1. SrTiO3/BaZrO3 superlattice (perovskite structure, (001) orientation), 3 and 1 cation planes in turn, stress-free, space group Pc, pseudocubic axes a ≤ b: DFT (LDA) (remark: not checked against measurements; omits the quantum motion that keeps real SrTiO3 non-polar) average Ti polar off-centering along a 0.091 angstrom, avg. Ti polar shift ∥ b 0.091 angstrom, average polar shift of Ti in the c direction 0.045 angstrom
2. Al-doped anatase TiO2 with 2 Al substituting for Ti and 1 oxygen vacancy per 8 formula units, lowest arrangement found, (101) film at -2% biaxial strain, space group P1, the ideal anatase cell's axes: DFT (LDA) (remark: not checked against measurements; the anatase cell is partly reconstructed; an anion lies between two sites, so this means little; functionals give different space groups; for one orientation of the dopants; includes local shifts around the defects) average Ti polar off-centering along a 0.011 angstrom, avg. Ti polar shift ∥ b 0.072 angstrom, average polar shift of Ti in the c direction 0.062 angstrom, ionic contribution to the polarization based on formal charges 18.6 μC/cm²
3. (Al, Ta) co-doped anatase TiO2 (1 Al_Ti + 1 Ta_Ti in 16 f.u.), lowest-energy atomic arrangement found, Pmm2 after optimization at zero stress, referred to ideal anatase axes a ≤ b: DFT-PBEsol (remark: not checked against measurements; includes local shifts around the defects) average Ti polar off-centering along a 0.000 angstrom, avg. Ti polar shift ∥ b 0.000 angstrom, average polar shift of Ti in the c direction 0.004 angstrom, ionic contribution to the polarization based on formal charges 0.6 μC/cm²
4. superlattice built from repeated rutile TiO2/SnO2 (110) bilayers, 3 and 1 cation planes in turn, stress-free, space group P1, the ideal rutile cell's axes a ≤ b: DFT-PBEsol (remark: not checked against measurements; the rutile cell can't hold a distortion that may lower it; undoped rutile TiO2 comes out much too soft) average Ti polar off-centering along a 0.033 angstrom, avg. Ti polar shift ∥ b 0.033 angstrom, average polar shift of Ti in the c direction 0.017 angstrom
5. rutile-type TiO2 with 2 substitutional Al on the Ti sublattice and 1 vacancy on the O sublattice per 16-formula-unit cell, most stable of the arrangements considered, (101) epilayer, 50% of the pseudomorphic strain on MoO2, symmetry P1, ideal rutile lattice directions: r2SCAN+rVV10 (remark: not checked against measurements; the rutile cell can't hold a distortion that may lower it; for one orientation of the dopants; undoped rutile TiO2 comes out much too soft; includes local shifts around the defects) average Ti polar off-centering along a 0.017 angstrom, avg. Ti polar shift ∥ b 0.023 angstrom, average polar shift of Ti in the c direction 0.038 angstrom
6. N-doped anatase TiO2 (2 N on O sites and 1 O vacancy per 16 formula units), lowest-energy config. found, stress = 0, SG Pm, ideal anatase axes a ≤ b: DFT (LDA) (remark: not checked against measurements; an anion lies between two sites, so this means little; includes local shifts around the defects) average Ti polar off-centering along a 0.000 angstrom, avg. Ti polar shift ∥ b 0.043 angstrom, average polar shift of Ti in the c direction 0.032 angstrom, ionic contribution to the polarization based on formal charges 9.9 μC/cm²
7. (Y, Mo) co-doped anatase TiO2 (2 Y_Ti + 1 Mo_Ti in 8 f.u.), energetically preferred among sampled configurations, mechanically free, P1 structure, axes a ≤ b of the anatase parent cell: r2SCAN+rVV10 (remark: not checked against measurements; the anatase cell is partly reconstructed; includes local shifts around the defects) average Ti polar off-centering along a 0.003 angstrom, avg. Ti polar shift ∥ b 0.124 angstrom, average polar shift of Ti in the c direction 0.014 angstrom
8. 8-formula-unit SrTiO3 perovskite supercell with 6 Ba substituted for Sr, one fully relaxed SQS supercell, Cm symmetry, a_pc ≤ b_pc ≤ c_pc: DFT-PBEsol (remark: not checked against measurements; omits the quantum motion that keeps real SrTiO3 non-polar; includes local shifts around the defects) average Ti polar off-centering along a 0.085 angstrom, avg. Ti polar shift ∥ b 0.092 angstrom, average polar shift of Ti in the c direction 0.092 angstrom
9. perovskite BaTiO3 with 7 Ca for Ba in 8 formula units, one quasi-random cell, stress-free, space group Pm, pseudocubic axes a ≤ b ≤ c: DFT (LDA) (remark: not checked against measurements; includes local shifts around the defects) average Ti polar off-centering along a 0.000 angstrom, avg. Ti polar shift ∥ b 0.116 angstrom, average polar shift of Ti in the c direction 0.101 angstrom
10. 8-formula-unit SrTiO3 perovskite supercell with 4 Ba substituted for Sr, one quasi-random cell, (001) film at 0% biaxial strain, space group Cc, pseudocubic axes a ≤ b: r2SCAN+rVV10 (remark: not checked against measurements; for one orientation of the dopants; omits the quantum motion that keeps real SrTiO3 non-polar; includes local shifts around the defects) average Ti polar off-centering along a 0.074 angstrom, avg. Ti polar shift ∥ b 0.074 angstrom, average polar shift of Ti in the c direction 0.079 angstrom
11. 4-formula-unit perovskite SrTiO3 cell containing 1 Ga and 1 Nb in place of Ti atoms, most favorable arrangement found, cell and ions relaxed, space group P4, referred to pseudo-cubic axes a ≤ b ≤ c: r2SCAN+rVV10 (remark: not checked against measurements; functionals disagree on whether it's polar; omits the quantum motion that keeps real SrTiO3 non-polar; includes local shifts around the defects) average Ti polar off-centering along a 0.000 angstrom, avg. Ti polar shift ∥ b 0.000 angstrom, average polar shift of Ti in the c direction 0.051 angstrom
12. perovskite SrTiO3, (111) film clamped to the lattice of SrIrO3, space group Cc, pseudocubic axes a ≤ b ≤ c: r2SCAN+rVV10 (remark: not checked against measurements; functionals disagree on how polar it is; omits the quantum motion that keeps real SrTiO3 non-polar) average Ti polar off-centering along a 0.064 angstrom, avg. Ti polar shift ∥ b 0.053 angstrom, average polar shift of Ti in the c direction 0.053 angstrom
13. 8-formula-unit perovskite CaTiO3 cell containing 2 La in place of Ca and 1 vacant Ca site, lowest arrangement found, stress-free, space group Pmm2, pseudocubic axes a ≤ b ≤ c: DFT-PBEsol (remark: not checked against measurements; the perovskite cell's tilts and polarity may come from its cation order; includes local shifts around the defects) average Ti polar off-centering along a 0.000 angstrom, avg. Ti polar shift ∥ b 0.000 angstrom, average polar shift of Ti in the c direction 0.147 angstrom
14. perovskite SrTiO3, (001) film at +1% biaxial strain, space group Ima2, pseudocubic axes a ≤ b: DFT-PBEsol (remark: not checked against measurements; omits the quantum motion that keeps real SrTiO3 non-polar) average Ti polar off-centering along a 0.091 angstrom, avg. Ti polar shift ∥ b 0.090 angstrom, average polar shift of Ti in the c direction 0.000 angstrom
15. Sn-substituted rutile TiO2 (1 Sn_Ti per 8-f.u. cell), P1 structure, (101) film constrained to the MoO2 lattice, directions refer to the ideal rutile unit cell: r2SCAN+rVV10 (remark: not checked against measurements; for one orientation of the dopants; undoped rutile TiO2 comes out much too soft; includes local shifts around the defects) average Ti polar off-centering along a 0.024 angstrom, avg. Ti polar shift ∥ b 0.029 angstrom, average polar shift of Ti in the c direction 0.005 angstrom
16. rutile TiO2, (101) film strained 50% of the way to the lattice of WO2, space group P1, the ideal rutile cell's axes: DFT (LDA) (remark: not checked against measurements; undoped rutile TiO2 comes out much too soft) average Ti polar off-centering along a 0.000 angstrom, avg. Ti polar shift ∥ b 0.000 angstrom, average polar shift of Ti in the c direction 0.001 angstrom, ionic contribution to the polarization based on formal charges 0.2 μC/cm²
17. rutile TiO2 with 2 Y for Ti and 1 O vacancy in 8 formula units, lowest arrangement found, (001) film at 0% biaxial strain, space group Imm2, the ideal rutile cell's axes a ≤ b: DFT (LDA) (remark: not checked against measurements; undoped rutile TiO2 comes out much too soft; includes local shifts around the defects) average Ti polar off-centering along a 0.076 angstrom, avg. Ti polar shift ∥ b 0.076 angstrom, average polar shift of Ti in the c direction 0.000 angstrom, ionic contribution to the polarization based on formal charges 9.7 μC/cm²
18. rutile-type TiO2 with 2 substitutional La on the Ti sublattice and 1 vacancy on the O sublattice per 8-formula-unit cell, lowest-energy configuration found, relaxed to zero stress, space group P1, parent rutile axes with a ≤ b: r2SCAN+rVV10 (remark: not checked against measurements; the rutile cell is probably only metastable; the rutile cell is partly reconstructed; undoped rutile TiO2 comes out much too soft; includes local shifts around the defects) average Ti polar off-centering along a 0.028 angstrom, avg. Ti polar shift ∥ b 0.021 angstrom, average polar shift of Ti in the c direction 0.056 angstrom, ionic contribution to the polarization based on formal charges 8.8 μC/cm²
19. anatase TiO2 co-doped with 1 Y substituting for Ti and 1 interstitial Li per 8 formula units, lowest-energy arrangement identified, unstressed, Cm, a ≤ b in the ideal anatase setting: DFT (LDA) (remark: not checked against measurements; functionals give different space groups; includes local shifts around the defects) average Ti polar off-centering along a 0.022 angstrom, avg. Ti polar shift ∥ b 0.000 angstrom, average polar shift of Ti in the c direction 0.067 angstrom
20. anatase TiO2 co-doped with 1 B substituting for Ti and 1 interstitial H per 8 formula units, energetically preferred among sampled configurations, mechanically free, P1 structure, axes a ≤ b of the anatase parent cell: DFT-PBEsol (remark: not checked against measurements; includes local shifts around the defects) average Ti polar off-centering along a 0.011 angstrom, avg. Ti polar shift ∥ b 0.007 angstrom, average polar shift of Ti in the c direction 0.038 angstrom
21. 4-formula-unit SrTiO3 perovskite supercell with 3 Ba substituted for Sr, lowest arrangement found, (110) film at -2% biaxial strain, space group Pmm2, pseudocubic axes a ≤ b: r2SCAN+rVV10 (remark: not checked against measurements; for one orientation of the dopants; omits the quantum motion that keeps real SrTiO3 non-polar; includes local shifts around the defects) average Ti polar off-centering along a 0.099 angstrom, avg. Ti polar shift ∥ b 0.099 angstrom, average polar shift of Ti in the c direction 0.000 angstrom
22. rutile TiO2 with 2 La for Ti and 1 Mo for Ti in 8 formula units, lowest arrangement found, stress-free, space group P1, the ideal rutile cell's axes a ≤ b: DFT (LDA) (remark: not checked against measurements; the rutile cell is partly reconstructed; undoped rutile TiO2 comes out much too soft; includes local shifts around the defects) average Ti polar off-centering along a 0.051 angstrom, avg. Ti polar shift ∥ b 0.074 angstrom, average polar shift of Ti in the c direction 0.230 angstrom
23. perovskite SrTiO3 with 1 Zn substituting for Ti and 1 O vacancy per 4 formula units, most favorable arrangement found, cell and ions relaxed, space group Cm (No. 8), referred to pseudo-cubic axes a ≤ b ≤ c: DFT-PBEsol (remark: not checked against measurements; omits the quantum motion that keeps real SrTiO3 non-polar; includes local shifts around the defects) average Ti polar off-centering along a 0.041 angstrom, avg. Ti polar shift ∥ b 0.000 angstrom, average polar shift of Ti in the c direction 0.162 angstrom
24. anatase TiO2 co-doped with 1 Sc substituting for Ti and 1 interstitial H per 16 formula units, lowest-energy config. found, stress = 0, SG Pm, ideal anatase axes a ≤ b: DFT-PBEsol (remark: not checked against measurements; includes local shifts around the defects) average Ti polar off-centering along a 0.013 angstrom, avg. Ti polar shift ∥ b 0.000 angstrom, average polar shift of Ti in the c direction 0.004 angstrom, ionic contribution to the polarization based on formal charges 1.2 μC/cm²
25. rutile TiO2, (110) film clamped to the lattice of RhO2, space group Cmm2, the ideal rutile cell's axes a ≤ b: DFT (LDA) (remark: not checked against measurements; undoped rutile TiO2 comes out much too soft) average Ti polar off-centering along a 0.000 angstrom, avg. Ti polar shift ∥ b 0.000 angstrom, average polar shift of Ti in the c direction 0.119 angstrom
26. rutile-type TiO2 with 2 substitutional Al on the Ti sublattice and 1 vacancy on the O sublattice per 16-formula-unit cell, most stable candidate in the search, -1% biaxially strained (001) layer with Cm symmetry, rutile prototype axes with b ≥ a: DFT-PBEsol (remark: not checked against measurements; the rutile cell can't hold a distortion that may lower it; functionals disagree on whether it's polar; undoped rutile TiO2 comes out much too soft; includes local shifts around the defects) average Ti polar off-centering along a 0.034 angstrom, avg. Ti polar shift ∥ b 0.034 angstrom, average polar shift of Ti in the c direction 0.020 angstrom
27. anatase TiO2 with 2 Er for Ti and 1 O vacancy in 8 formula units, lowest arrangement found, stress-free, space group P1, the ideal anatase cell's axes a ≤ b: r2SCAN+rVV10 (remark: not checked against measurements; the anatase cell is probably only metastable; the anatase cell is partly reconstructed; an anion lies between two sites, so this means little; includes local shifts around the defects) average Ti polar off-centering along a 0.050 angstrom, avg. Ti polar shift ∥ b 0.002 angstrom, average polar shift of Ti in the c direction 0.052 angstrom, ionic contribution to the polarization based on formal charges 13.0 μC/cm²
28. 4-formula-unit SrTiO3 perovskite supercell with 3 Ba substituted for Sr, lowest arrangement found, (001) film clamped to the lattice of LaNiO3, space group P4mm, pseudocubic axes a ≤ b: DFT-PBEsol (remark: not checked against measurements; for one orientation of the dopants; omits the quantum motion that keeps real SrTiO3 non-polar; includes local shifts around the defects) average Ti polar off-centering along a 0.000 angstrom, avg. Ti polar shift ∥ b 0.000 angstrom, average polar shift of Ti in the c direction 0.316 angstrom
29. 8-formula-unit BaTiO3 perovskite supercell with 6 Ca substituted for Ba, stress-free crystal modeled by one SQS with P42mc symmetry, pseudocubic lattice constants a ≤ b ≤ c: DFT (LDA) (remark: not checked against measurements; the perovskite cell's tilts and polarity may come from its cation order; includes local shifts around the defects) average Ti polar off-centering along a 0.000 angstrom, avg. Ti polar shift ∥ b 0.000 angstrom, average polar shift of Ti in the c direction 0.141 angstrom
30. perovskite BaTiO3 with 5 Zr for Ti in 8 formula units, one quasi-random cell, stress-free, space group Pm, pseudocubic axes a ≤ b ≤ c: DFT (LDA) (remark: not checked against measurements; functionals give different space groups; includes local shifts around the defects) average Ti polar off-centering along a 0.000 angstrom, avg. Ti polar shift ∥ b 0.102 angstrom, average polar shift of Ti in the c direction 0.103 angstrom
31. 8-formula-unit SrTiO3 perovskite supercell with 6 Zr substituted for Ti, stress-free P21 structure, one SQS configuration, axes of the pseudocubic cell with a ≤ b ≤ c: DFT (LDA) (remark: not checked against measurements; omits the quantum motion that keeps real SrTiO3 non-polar; includes local shifts around the defects) average Ti polar off-centering along a 0.000 angstrom, avg. Ti polar shift ∥ b 0.000 angstrom, average polar shift of Ti in the c direction 0.128 angstrom
32. 4-formula-unit SrTiO3 perovskite supercell with 1 Zr substituted for Ti, stress-free, space group P1, pseudocubic axes a ≤ b ≤ c: DFT-PBEsol (remark: not checked against measurements; omits the quantum motion that keeps real SrTiO3 non-polar; includes local shifts around the defects) average Ti polar off-centering along a 0.048 angstrom, avg. Ti polar shift ∥ b 0.049 angstrom, average polar shift of Ti in the c direction 0.095 angstrom